Computed values

first transition state in the aqueous cleavage of the Si-H bond of Si-H on the dimer of a nine-atom cage cut from Si(100) and capped with H (a cluster model of silicon) by OH⁻ with N(CH3)4⁺, 3 further explicit waters, etchant at 1 mol/L, its parts already together, associative path; at this point: Si-O forms by B3LYP-D4/C-PCM => d(Si–H) for the bond to the leaving group 1.482 angstrom, unsigned wavenumber of the imaginary mode 102 1/cm, internuclear distance of the nascent Si–O bond 2.429 angstrom, forming bond–leaving group bond angle 76 deg
first transition state in the aqueous cleavage of the Si-H bond of SiH2(GeH3)-H (a cluster model of SiGe) by NH2O⁻, 3 further explicit waters, etchant at 1 mol/L, associative path; at this point: Si-O forms by B3LYP-D4/C-PCM (remark: the vibrations don't confirm a saddle) => d(Si–H) for the bond to the leaving group 1.482 angstrom, unsigned wavenumber of the imaginary mode 25 1/cm, internuclear distance of the nascent Si–O bond 2.662 angstrom, forming bond–leaving group bond angle 77 deg
the gas-phase abstraction SiH(CH3)3 + Br → Si(CH3)3 + HBr by ωB97X-D3(BJ) => length of the reacting Si–H bond in the first reactant 1.49 angstrom, Mayer bond order of the first reactant's reacting silicon–hydrogen bond 0.94, Hirshfeld atomic charge on silicon in reactant 1 0.36 e
transition state in the aqueous cleavage of the Si-H bond of Si(GeH3)3-H (a cluster model of SiGe) by HF with H3O⁺, 3 further explicit waters, etchant at 1 mol/L, its parts already together, direct path with no adduct; at this point: Si-F forms, Si-H breaks and 3 H transfers by B3LYP-D4/C-PCM => d(Si–H) for the bond to the leaving group 1.717 angstrom, unsigned wavenumber of the imaginary mode 1031 1/cm, internuclear distance of the nascent Si–F bond 1.842 angstrom, forming bond–leaving group bond angle 179 deg
the third intermediate in the aqueous cleavage of the Si-H bond of SiH(NH2)2-H (a cluster model of hydrogen-rich nitride or polysilazane) by water, 3 further explicit waters, in pure water, associative path; at this point: adduct by B3LYP-D4/C-PCM => d(Si–H) for the bond to the leaving group 1.487 angstrom, Si–O distance to the incoming group 1.611 angstrom, angle θ between the newly formed bond and the bond to the leaving group (LG) 122 deg
second transition state in the aqueous cleavage of the Si-H bond of Si(GeH3)3-H (a cluster model of SiGe) by water (helped by NH3), 3 further explicit waters, etchant at 1 mol/L, associative path; at this point: Si-H breaks and H transfer by B3LYP-D4/C-PCM => d(Si–H) for the bond to the leaving group 1.943 angstrom, unsigned wavenumber of the imaginary mode 1143 1/cm